Task: estimate the r²SCAN+U result for Fe2GeO5 (Pnnm, No. 58).
Answer: largest local moment 3.95 μB, magnetization 0.00 T and energy gain of the FM state over the most stable alternative spin configuration -129 meV per magnetic atom

Q: What does r2SCAN meta-GGA give for BeTe (F-43m, No. 216)?
A: The electronic contribution to the dielectric constant is 6.88, the wavenumber of the lowest optical phonon at the Γ point is 455 cm^-1 and the highest zone-centre phonon wavenumber with the longitudinal-optical (LO) correction is 496 cm^-1.
Measurements on it find an electronic permittivity of 7 (zinc blende, 298 K, infrared reflection).

Q: What does r²SCAN+U with the gap of HSE06, with independent particles give for Cd2Mn3O8 (C2/m)?
A: The Im(ñ) of the film at 193 nm is 1.58 and the 193 nm refractive index (RI) of the film is 2.03.

Q: What does r2SCAN meta-GGA give for Ga2Cu9La (I4_1/amd, No. 141)?
A: The r2SCAN electron-phonon resistivity at 300 K in the lowest-resistivity direction is 27.27 micro-ohm cm.

Task: estimate the vdW-DF-cx result for GeAs4Te7 (P-3m1, No. 164).
Answer: V/N 27.0 Å³ per atom

Task: estimate the r²SCAN, with independent particles result for IrScGe (P-62m, No. 189).
Answer: Im(ñ) of the film at 365 nm 2.49 and 365 nm refractive index (RI) of the film 3.06

Task: estimate the r²SCAN, with independent particles result for In6Pd3La (Pmmn, No. 59).
Answer: Im(ñ) of the film at 193 nm 1.87, 193 nm refractive index (RI) of the film 1.05 and absorber thickness for OD = 3 at λ = 193 nm 60 nm

Task: estimate the Boltzmann equation in PET-MAD, on a structure that the potential relaxed and DFT didn't result for ordered CdGe0.5Si0.5P2 (I-4, No. 82) (temperature: 300).
Answer: mean lattice thermal conductivity κ_L at 300 K (BTE, machine learning potential) 11.28 W/(m K), largest eigenvalue of the κ_l tensor at 300 K (MLIP + BTE) 11.31 W/(m K), smallest eigenvalue of κ_lat (ML potential, phonon BTE, T = 300 K) 11.27 W/(m K), highest-to-lowest directional ratio of lattice thermal conductivity κ_l at 300 K obtained by solving the BTE with a machine learning potential (MLP) 1.00, direction-averaged LTC in the isotopically pure limit at 300 K (MLP-based phonon BTE) 11.54 W/(m K) and average phonon linewidth as a percentage of frequency at 300 K from a BTE calculation with a machine learning potential (MLP) 1.00 %

Task: estimate the r2SCAN meta-GGA result for HfZr3N2 (Amm2).
Answer: V/N 15.9 Å³ per atom

Q: What does r²SCAN, of the electrons alone, at long wavelengths give for La4Au2O9 (Pbcn)?
A: The birefringence δ is 0.195 and the refr. index is 2.198.

Task: estimate the HSE06 hybrid DFT result for ordered Ga0.5Al0.5Sb (R3m, No. 160) (temperature: 300).
Answer: largest principal value of the lattice thermal conductivity tensor at 300 K (HSE06, phonon BTE) 44.12 W/(m K), direction-averaged LTC in the isotopically pure limit at 300 K (phonon BTE at the HSE06 level) 44.23 W/(m K), HSE06-BTE ratio of four-phonon to total scattering for heat-conducting modes at T = 300 K 17.0 %, MFP below which phonons contribute 50% of κ_lat at 300 K (HSE06, BTE) 980.1 nm, phonon thermal conductivity along a at 300 K from the BTE with HSE06 force constants 44.12 W/(m K) and κ_ph,b (300 K, HSE06 BTE) 44.12 W/(m K)

Q: What does HSE06 hybrid DFT give for Sc2TeO6 (P321, No. 150)?
A: The calculated VBM–CBM gap is 4.96 eV.

Q: What does spin-polarised G0W0 from r²SCAN give for double perovskite MoNiBa2O6 (Fm-3m, No. 225) (start: r²SCAN)?
A: The lowest empty d level relative to the conduction band minimum (G0W0 on top of r²SCAN) is 0.00 eV.

Q: What does r²SCANh, of the electrons alone, at long wavelengths give for Li2SnSiS4 (I-42m)?
A: The birefringence δ is 0.082 and the refr. index is 2.666.

Task: estimate the Boltzmann equation in r²SCAN result for In6Ba4O13 (Iba2, No. 45).
Answer: ratio of coherence conductivity κ_c to total lattice thermal conductivity κ_L at 300 K (BTE with the r2SCAN functional) 38.22 %, mean fractional phonon linewidth at T = 300 K from r²SCAN Boltzmann transport calculations 4.25 % and average lattice thermal conductivity at 300 K (r2SCAN) 1.62 W/(m K)

Q: What does r2SCAN meta-GGA give for Al3Fe3Mn2 (Immm, No. 71)?
A: The largest local moment is 3.33 μB, the magnetization is 1.53 T and the magnitude of the spin polarization at the Fermi level is 23 %.